DFT results

1. MgMnMo2N4 [P-3m1, trigonal], (11-20) face, 5.7 Å thick film: HSE03 theoretical band gap 0.00 eV
2. ZrNiSi2 [Pmn2_1, orthorhombic], (100) face, 3.9 Å thick film: DFT-PBE work function 4.34 eV
3. CuZnO2 [Pmma, orthorhombic], (110) face, 7.9 Å thick film: DFT-PBEsol surface energy 0.86 J/m²
4. tantalum phosphide [I4_1md, tetragonal], (110) face, 5.9 Å thick film: DFT-PBE surface energy 2.28 J/m²